amorphous In-Ga oxide (In:Ga = 3:1), O atom (neighbours Ga at 1.93 Å (which has 4 O), In at 2.11 Å (5 O), In at 2.21 Å (6 O), In at 2.24 Å (6 O)), defect-free, quenched sample 5, 1 eV broadening, energy scale calibrated to ZnO's measured peak by LAK with a full core hole on r2SCAN geometries (remark: not checked against measurements; a learned potential made the glass) -> absolute height of the 1st of 2 peaks in the oxygen K-edge absorption spectrum 1.13 Mb, O K-edge absorption cross section at the 2nd of 2 peaks 0.88 Mb
amorphous InGaZnO4 (cooled at 270 K/ps), O atom (neighbours Ga at 1.82 Å (which has 4 O), Ga at 1.88 Å (4 O), In at 2.28 Å (6 O); 2.59 Å from the defect) at an O vacancy (charge 0; the missing O was bonded to 2 In and 1 Ga; nearest metals In at 1.7 Å, In at 2.1 Å, Ga at 2.4 Å, Ga at 3.1 Å and Ga at 3.4 Å) by r2SCAN with a full core hole (remark: such values missed their lab check; a learned potential made the glass; the structure isn't a minimum in HSE06) -> ΔE_onset (O K-edge XAS, relative to the same atom without the defect) -0.25 eV, shift of the intensity-weighted mean energy of the O K-edge absorption vs. the same atom with the defect absent -0.23 eV
cation-codoped polar orthorhombic HfO₂ containing Y (6.25% of cation sites) and V (6.25% of cation sites), fully relaxed, single Hf₂₈Y₂V₂O₆₄ SQS by r2SCAN+rVV10 -> density 9.786 g cm⁻³, effective infrared-active mode frequency 238 cm⁻¹
(101) surface of α-cristobalite SiO₂ with 4.9 Q³ silanols/nm², band of the antisymmetric C-H stretch of CH2 bonded to two C (one mode per cell) at the reacting site after the step Ru(chd)(CO)3 → Ru(chd)(CO)2* + CO (chd = 1,3-cyclohexadiene), lateral cell size 1.6 nm² by rev-vdW-DF2 (remark: such values missed their lab check in r2SCAN+rVV10; the product may have lower forms) -> harmonic wavenumber 2979 cm⁻¹
a W vacancy near the interface of amorphous HfO2 on monolayer WSe2, 3.2 Å into the monolayer WSe2 from interface 1, at a site bonded to 6 Se, Fermi level at the VBM of monolayer WSe2, against bcc W by HSE06+D3(BJ) (remark: one site in one model; the carrier is trapped on other atoms nearby; a hybrid's energy for a metal is a doubtful reference; not checked against measurements) -> formation energy for a defect charge of -2 7.01 eV
amorphous indium gallium zinc oxide with an atomic ratio of In:Ga:Zn = 2:1:1, In atom (with a share of the trapped electrons; neighbours O at 2.10, 2.13, 2.25 and 2.35 Å; nearest metal Ga at 2.65 Å; 1.73 Å from the defect) at an O vacancy with one H 2.6 Å away (charge -1; as H on metal; the missing O was bonded to 1 In, 1 Ga and 2 Zn; the metals nearest to the vacant site are Ga at 1.6 Å, In at 1.7 Å, Zn at 2.2 Å, Zn at 2.3 Å and Zn at 3.6 Å) by r2SCAN ΔSCF (remark: not checked against measurements; a learned potential made the glass; metals trap two of the electrons, and in HSE06 such forms are almost never as stable as charge +1; without the cell's charged background, about 0.2 eV higher per unit of positive charge) -> In 3d core-level binding energy shift relative to the In average in the defect-free film -0.31 eV
α-SnO in P4/nmm, In on Sn's site next to a vacancy of O, charge +1 by DFT-r2SCAN (remark: such values missed their lab check) -> initial-state chemical shift of the oxygen 1s binding energy for one atom 2.1 Å from the centre of the defect, referenced to the perfect lattice 0.11 eV, initial-state chemical shift of the oxygen 1s binding energy for one atom 2.2 Å from the centre of the defect, referenced to the perfect lattice 0.16 eV, initial-state chemical shift of the oxygen 1s binding energy for one atom 2.9 Å from the centre of the defect, referenced to the perfect lattice 0.04 eV, initial-state O 1s core-level binding-energy shift relative to the perfect crystal, averaged over 2 atoms 3.2 Å from the defect center 0.31 eV, initial-state O 1s core-level binding-energy shift relative to the perfect crystal, averaged over 2 atoms 4.1 Å from the defect center 0.37 eV, initial-state chemical shift of the oxygen 1s binding energy for one atom 4.8 Å from the centre of the defect, referenced to the perfect lattice 0.36 eV
polar orthorhombic (Pca21) Hf0.25Zr0.75O2 with La on 6.25% of the cation sites and compensating vacancies on 1.56% of the O sites, stress-free, one quasi-random Zr23Hf7La2O63 cell, single domain, axis 1 the long one and 3 along the polarization as counted from fluorite by DFT-r2SCAN (remark: not checked against measurements) -> stiffness matrix element C44 82 GPa, stiffness matrix element C55 72 GPa, stiffness matrix element C66 105 GPa
gaseous Ta(OMe), name: methoxotantalum by binary-encounter-Bethe (BEB) theory on G0W0 levels//ωB97X-D3(BJ) (remark: not checked against measurements) -> peak electron-impact TICS 12.3 Å², electron kinetic energy at the ionisation cross-section peak (E_peak) 59 eV
tantalum mononitride (TaN) in P-6m2, #187, (10-10) cleavage through a layer of substitutional Cl on N sites, WC-type, Cl at 2.95 atoms/nm² (1 per 4 primitive cells of the plane), neutral cell, cleavage between planes 1.70 Å apart, N outermost on one fracture face and Ta on the other by RPBE on rescaled r2SCAN geometries (remark: not checked against measurements; may be of another magnetic state; the clean faces are a reconstruction, which may need heat to form) -> change in relaxed work of separation per Cl atom (bulk-to-surface segregation energy, negative if embrittling) -5.38 eV, relative shift of the relaxed separation work from the pure-crystal value -85.6 %, relaxed work of separation W_sep (both surfaces combined) 0.420 J m-2
one adsorbed Os atom on an Zn(0001) substrate by r2SCAN+rVV10 -> adatom–Zn bond length (shortest) at the lowest-barrier diffusion transition state 2.39 Å, height h at the TS of the most favorable hop, above the top atom of the clean surface 1.67 Å, net atomic charge from Bader analysis at the saddle of the easiest hop -0.53 e, abs(ms) of the adatom from Hirshfeld partitioning, saddle point of the lowest-barrier hop 1.75 μ_B
cyclic fragment cyclo[CH₂CH₂CH₂CH₂CH₂] adsorbed at the Sc/Si-terminated (010) facet of ScSi, with c < a < b by rev-vdW-DF2 -> ΔZPE_ads 0.01 eV, q_ads (Bader) -0.15 e, Δφ on adsorption at 1.16 nm² per adsorbate -0.35 eV, top harmonic vibrational frequency of the adsorbed species 3000 cm⁻¹
cubic boron arsenide in F-43m, #216, Be–vacancy defect pair (Be_B–v_B), lowest formation energy configuration for each q by DFT-HSE06 (remark: the spin is unsure; the pair may not be bound; not checked against measurements) -> change in defect formation energy at -1.5% volumetric strain under hydrostatic deformation, charge state -2, Fermi level at the VBM 17 meV, change in defect formation energy at +1.5% volumetric strain under hydrostatic deformation, charge state -2, Fermi level at the VBM -28 meV, ΔEf at -2% biaxial strain in the (001) plane, lowest-energy defect orientation, q = -2, EF = E_VBM -488 meV, ΔEf at +2% biaxial strain in the (001) plane, lowest-energy defect orientation, q = -2, EF = E_VBM -648 meV, E_form(ε = -1%) − E_form(ε = 0), uniaxial σ ∥ [110], q = -2, EF = EV, lowest-energy orientation -339 meV, E_form(ε = +1%) − E_form(ε = 0), uniaxial σ ∥ [110], q = -2, EF = EV, lowest-energy orientation -188 meV
the reaction Co(tmeda)Cl2* → Co(tmeda)Cl* + Cl* on Co(0001), tmeda: tetramethylethylenediamine by RPBE//rev-vdW-DF2 (remark: the path may not begin at the reactant's pose; it probably has a faster way to split; no saddle was found on the path; further bonds break past the saddle) -> barrier along the proposed path, relative to the gas-phase reactant -0.56 eV
amorphous indium gallium zinc oxide with an atomic ratio of In:Ga:Zn = 10:1:1, quenched sample no. 6, free of defects by LAK ΔSCF on r2SCAN geometries (remark: such values missed their lab check; a learned potential made the glass) -> change in the site-averaged binding-energy spacing ΔEB(O 1s − In 3d) on going from crystalline In₂O₃ to the sample -0.08 eV, Δ[EB(O 1s) − EB(Ga 2p)] (mean binding energies, relative to crystalline β-Ga₂O₃) -0.56 eV, change in the site-averaged binding-energy spacing ΔEB(O 1s − Zn 2p) on going from crystalline ZnO to the sample -0.47 eV
amorphous indium zinc oxide with an atomic In:Zn ratio of 1:3, O atom (bonded to 2 In and 2 Zn at 1.96 to 2.20 Å), quenched sample no. 5, free of defects by HSE06 on r2SCAN geometries (remark: such values missed their lab check; a learned potential made the glass; the sign means little, as η is near 1) -> ¹⁷O quadrupole coupling C_Q (eQV_zz/h) 2.52 MHz